[DFT-HSE06] substitutional Nb on the Te site in freestanding 2H-MoTe2 monolayer (remark: a lower bound, as the guest's own compounds aren't counted; not checked against measurements): formation energy when neutral (Mo-rich, with Nb from bcc Nb) = 2.60 eV, formation energy when neutral (Te-rich, with Nb from bcc Nb) = 3.10 eV
[rev-vdW-DF2] substitutional Nb on the Se site in freestanding 2H-MoSe2 monolayer (remark: a lower bound, as the guest's own compounds aren't counted; not checked against measurements): formation energy when neutral (Mo-rich, with Nb from bcc Nb) = 3.13 eV, formation energy when neutral (Se-rich, with Nb from bcc Nb) = 4.05 eV
[DFT-HSE06] Sb_S defect in a free-standing 1T-ZrS2 monolayer (remark: not checked against measurements): formation energy when neutral (from solid Sb and α-S) = 3.37 eV
[rev-vdW-DF2] Ru on W's site beside an adatom of H in free-standing monolayer 2H-WSe2 (remark: the same atoms are lower as another defect; a lower bound, as the guest's own compounds aren't counted; not checked against measurements): formation energy when neutral (W-rich, with Ru from hcp Ru and H from H2 gas) = 2.64 eV, formation energy when neutral (Se-rich, with Ru from hcp Ru and H from H2 gas) = 1.16 eV
[DFT-HSE06] adjacent Zr_Mo–O_S complex in free-standing monolayer 2H-MoS2 (remark: not checked against measurements): formation energy when neutral (from hcp Zr, O2 gas, bcc Mo and α-S) = -1.75 eV
[DFT-HSE06] Sn on B's site beside O on N's site in free-standing monolayer h-BN (remark: depends on the cell's size; not checked against measurements): formation energy when neutral (from α-Sn, O2 gas, α-B and N2 gas) = 2.39 eV